Compound  Symmetry  Functional  E_form [eV/atom]
Ag2InSbO6  Cccm  r²SCAN+rVV10  -1.07